Simulation summary

[rev-vdW-DF2] Pb3NbPO8 (R3m, No. 160): V/N = 15.0 Å³/atom
[DFT-r2SCAN] zinc-blende magnesium selenide (F-43m, No. 216): V/N = 26.2 Å³/atom